Calculated properties

MS-PBEl run on BaPt₂Sn₆Sr (space group No. 38) finished: average volume per atom = 27 Å^3/atom
vdW-DF-cx run on S₂Se₂TaW (space group No. 156), Mo atom occupying a W lattice site, 1 in 4 (remark: doubtful: it includes the strain energy of another functional's geometry) finished: substitution energy = -0.4 eV
r2SCAN meta-GGA run on Al₄Cu₅ (space group No. 139), (1 1 0) slab, 11.1 Å film finished: surface energy γ = 1.5 J m⁻²
SCAN run on B2 MnPd (space group No. 221), Ag atom occupying a Mn lattice site, 25% Ag (remark: not the ground state) finished: near-Fermi-level density of states (DOS, window half-width ≈ 0.4 eV) = 0.339 states/eV per atom, spin polarization near the Fermi level = -25.55 %, net spin magnetic moment per cell = 14.12 Bohr magnetons, maximum spin magnetic moment on a single atom = 4.223 Bohr magnetons
HSE06 hybrid DFT run on C₄MoSi₃ (space group No. 1), neutral C vacancy (site 2 of 4), 32-atom cell (remark: doubtful: the cells may differ in a second way, such as a distortion that only some of them made, so their differences needn't come from the stated change) finished: near-Fermi-level density of states (DOS, window half-width ≈ 0.4 eV) = 0.113 states/eV per atom
r²SCAN+D3(BJ) run on CF₂Ti₂ MXene, 2D sheet, 3 layers finished: mean NN distance = 2.108 Å, thickness excluding van der Waals radii = 18.62 Å, average interlayer distance d = 6.942 Å
WC run on GaNiRuV (space group No. 119), Fe atom occupying a Ni lattice site, 1 in 8 finished: near-Fermi-level density of states (DOS, window half-width ≈ 0.4 eV) = 0.789 states/eV per atom, spin polarization near the Fermi level = -4.08 %, net spin magnetic moment per cell = 0.564 Bohr magnetons, maximum spin magnetic moment on a single atom = 1.460 Bohr magnetons
TM run on OSn₂Sr₆ (space group No. 14), neutral O vacancy, 36-atom cell, from the pure elements (remark: doubtful: it includes the strain energy of another functional's geometry) finished: E_f = 6.2 eV
DFT (PBEsol) run on AuInY (space group No. 189) finished: E_form = -0.8 eV/atom
optPBE-vdW run on Cu₅GePd₆ (space group No. 71), neutral Cu vacancy (next to 8 Pd), 24-atom cell finished: near-Fermi-level density of states (DOS, window half-width ≈ 0.4 eV) = 0.298 states/eV per atom
DFT (PBEsol) run on Au3Sb2 (space group P-3m1), (10-11) surface, 9.5 Å film finished: vacuum work function = 4.4 eV
HSE12s run on PdS₄Sn (space group No. 10), 2D sheet, 1 layer (remark: doubtful: this k-mesh is coarse for a metal) finished: electron affinity (EA) = 5.3 eV
HISS+SOC run on Cd₃S₂Te (space group No. 44), (1 0 0) slab, 6.4 Å film finished: electron affinity (EA) = 3.6 eV
HSE06 hybrid DFT run on Ga₂O₄Zn (space group No. 74), Al atom occupying a Zn lattice site, 1 in 4 finished: substitution energy = -2.1 eV
r2SCAN meta-GGA run on 4H-S₂Sn (space group No. 186), Au atom occupying a Sn lattice site, 1 in 18 (remark: doubtful: it includes the strain energy of another functional's geometry) finished: substitution energy = 2.3 eV
BEEF-vdW run on Ga3Al3P4As2 (space group P-4m2), In substituting for Ga (next to 4 As), 1 in 12 (remark: doubtful: it includes the strain energy of another functional's geometry) finished: substitution energy = 0.5 eV
DFT (PBEsol) run on InNi₂Pu₂ (space group No. 127), neutral Ni-on-Pu antisite defect, 30-atom cell (remark: not the ground state) finished: mean radial displacement of the defect's first coordination shell (positive outward) = -0.201 Å, largest displacement of a host atom = 0.309 Å
HISS run on Mn4AlC2As (space group P-6m2), (11-20) surface, 4.4 Å film (remark: doubtful) finished: vacuum work function = 4.4 eV
PET-MAD-S 1.6 (machine-learned potential) run on Bi₃PPd₈ (space group No. 8) (remark: doubtful: it relaxed to a cell whose proportions differ from the given one's by over 8%) finished: S-wave velocity of the polycrystalline material = 1.235 km/s, Debye temperature ΘD from the average sound velocity = 159.0 K
DFT (PBEsol) run on In3AlN2As2 (space group Cm), (010) surface, 5.5 Å film finished: surface energy γ = 0.6 J m⁻²
HSE06 hybrid DFT run on TaW (space group No. 2), (0 0 1) slab, 9.1 Å film finished: calculated energy gap = 0.0 eV
r²SCAN+D3(BJ)-ATM run on AgSSeY (space group No. 166), P atom occupying a S lattice site, 1 in 8 finished: calculated largest gap near EF = 0.763 eV, calculated gap between the highest occupied and lowest unoccupied levels = 0.414 eV
DFT (PBEsol) run on CdO₃Sr₂ (space group No. 71), (0 0 1) slab, 10.4 Å film finished: ionization energy = 2.8 eV
r2SCAN meta-GGA run on Fe5PtPdNi3 (space group Amm2), (010) surface, 3.6 Å film finished: magnetic moment = 1.9 Bohr magnetons per atom
DFT-LDA run on AuRu₂Ti₃ (space group No. 123) finished: near-Fermi-level density of states (DOS, window half-width ≈ 0.4 eV) = 0.778 states/eV per atom
HSE12 run on CoGaSe₈V₃ (space group No. 160) finished: maximum spin magnetic moment on a single atom = 1.738 Bohr magnetons
r2SCAN meta-GGA run on Sc2SbO2 (space group I4/mmm), Ge substituting for Sb, 1 in 5 finished: near-Fermi-level density of states (DOS, window half-width ≈ 0.4 eV) = 0.162 states/eV per atom
DFT (PBEsol) run on Bi₂InO₆Y (space group No. 7) (remark: doubtful) finished: electron effective mass m* = 0.68 m_e
HSE06 hybrid DFT run on URh2Ge2 (space group P4/nmm), (100) surface, 6.2 Å film (remark: not the ground state; doubtful: it includes the strain energy of another functional's geometry) finished: surface energy γ = 1.5 J m⁻²
HSE06 hybrid DFT run on Ca2Ir2GaSi (space group P4mm), neutral Si-on-Ga antisite, 24-atom cell finished: near-Fermi-level density of states (DOS, window half-width ≈ 0.4 eV) = 0.344 states/eV per atom
HSE06 hybrid DFT run on Co₃NiPd (space group No. 160) finished: calculated energy gap = 0.0 eV
HISS run on C₂HfS₂Sc₃ (space group No. 156), (11-20) slab, 8.5 Å film (remark: doubtful: it includes the strain energy of another functional's geometry) finished: surface energy γ = 2.1 J m⁻²